{"formula": "3C-SiC", "case": "+1.6% uniaxial strain along [110]", "xc": "rSCAN", "hole conductivity effective mass (directional harmonic mean) [mₑ]": 0.478, "strain-induced change in total energy [meV per atom]": 3.907, "stress along the uniaxial loading direction (positive for tension) [GPa]": 7.581, "measured": "unstrained SiC (3C, F-43m): hole mass 0.45 m_e"}